Simulation summary

crystal & case & theory & remark & ionization energy of occupied level 7, counted from the highest, degenerate levels grouped [eV] & ionization energy of occupied level 8, counted from the highest, degenerate levels grouped [eV] & ionization energy of occupied level 9, counted from the highest, degenerate levels grouped [eV] & ionization energy of occupied level 10, counted from the highest, degenerate levels grouped [eV] & ionization energy of occupied level 11, counted from the highest, degenerate levels grouped [eV] & ionization energy of occupied level 12, counted from the highest, degenerate levels grouped [eV] \\
\hline
gaseous Hdmamp & name: 1-dimethylamino-2-methyl-2-propanol & G0W0@ωB97X-D3(BJ)//ωB97X-D3(BJ) & - & 13.9 & 14.2 & 14.9 & 15.6 & 16.3 & 16.9 \\
gaseous ZrCl4(py) & name: tetrachloro(pyridine)zirconium & G0W0@ωB97X-D3(BJ)//ωB97X-D3(BJ) & not checked against measurements & 12.0 & 12.3 & 12.7 & 12.9 & 13.1 & 14.1 \\